DFT results

RPBE//rev-vdW-DF2 predicts that the surface reaction Al(CH₃)Cl_ads → AlCl_ads + CH₃_ads at the Al/Ni-terminated (110) surface of NiAl has an ETS − EIS, with the adsorbed reactant as initial state of 0.86 eV.
r2SCAN+rVV10//rev-vdW-DF2 gives the dissociation of adsorbed C₂H₅ into adsorbed CH₃CH and H on the Al/Rh-terminated RhAl(110) surface (remark: the same calculation in rev-vdW-DF2 missed its lab check) an ETS − EIS, with the adsorbed reactant as initial state of 0.50 eV.
optB88-vdW//rev-vdW-DF2 predicts that the reaction cyclo[CH(SiH3)CHCHCHCH]* → (Cp)* + SiH3* on Sc/Si-terminated ScSi(010) (axes c < a < b) (remark: the same calculation in rev-vdW-DF2 missed its lab check; the program warned about an electronic state) has an ETS − EIS, with the adsorbed reactant as initial state of 0.41 eV.
RPBE//rev-vdW-DF2 predicts that the reaction Ru(EtCp)2* → Ru(cyclo[C(CHCH3)CHCHCHCH])(EtCp)* + H* on Ru(0001) precovered with 1.3 (EtCp) per nm² (slab area 1.59 × 10⁻¹⁴ cm² per cell) (remark: the reactant is unbound in this method, so this means little) has an ETS − EIS, with the adsorbed reactant as initial state of 0.96 eV.
r2SCAN+rVV10//rev-vdW-DF2 predicts that the reaction cyclo[CH(Si)CHCHCHCH]* → (Cp)* + Si* on Si-terminated MnP-type RhSi(011) (axes b < a < c) (remark: the same calculation in rev-vdW-DF2 missed its lab check) has an ETS − EIS, with the adsorbed reactant as initial state of 0.43 eV.
optB88-vdW//rev-vdW-DF2 predicts that the reaction Al(Me-amd)* → Al* + Me-amd* on Al/Co-terminated CoAl(110) (Me-amd: N,N'-dimethylacetamidinate) (remark: the same calculation in rev-vdW-DF2 missed its lab check; a much lower path may exist; DFT didn't follow the whole path) has an ETS − EIS, with the adsorbed reactant as initial state of 1.42 eV.
rev-vdW-DF2 gives the reaction Ti(CH3CH(CH3)O)3(NH3)* → Ti(CH3CH(CH3)O)2(NH3)* + CH3CH(CH3)O* on N/Ti-terminated TiN(100) (remark: this method missed its lab check) an ETS − EIS, with the adsorbed reactant as initial state of 1.37 eV.
optB88-vdW//rev-vdW-DF2 predicts that the surface reaction Ir(CH₂CHCH₂)₃* → Ir(CH₂CHCH₂)₂(CH₂CCH₂)* + H* on the Si-terminated IrSi(011) surface (axes b < a < c) (remark: the same calculation in rev-vdW-DF2 missed its lab check) has an ETS − EIS, with the adsorbed reactant as initial state of 1.42 eV and a transition-state energy relative to the gas-phase reactant of -0.98 eV.
RPBE//rev-vdW-DF2 predicts that cyclo[C(CH₂CH₃)(O)CHCHCHCH]_ad → CH₃CH₂C(O)CHCHCHCH_ad on the (0001) surface of Co has an ETS − EIS, with the adsorbed reactant as initial state of 0.54 eV.
rev-vdW-DF2 gives the reaction PhMe* → cyclo[C(CH2)CHCHCHCHCH]* + H* on Mo(110) (remark: this method missed its lab check) an ETS − EIS, with the adsorbed reactant as initial state of 0.24 eV and a transition-state energy relative to the gas-phase reactant of -2.34 eV.
r2SCAN+rVV10//rev-vdW-DF2 predicts that decomposition of adsorbed CHCHO to adsorbed HCO and adsorbed CH on the Rh(111) surface (remark: the same calculation in rev-vdW-DF2 missed its lab check; the slab's lower magnetic state isn't used) has an ETS − EIS, with the adsorbed reactant as initial state of 0.55 eV.
r2SCAN+rVV10//rev-vdW-DF2 gives the reaction CH3F* → CH3* + F* on Ru/Si-terminated CsCl-type RuSi(110) (remark: the same calculation in rev-vdW-DF2 missed its lab check) an ETS − EIS, with the adsorbed reactant as initial state of 1.18 eV and a transition-state energy relative to the gas-phase reactant of 0.87 eV.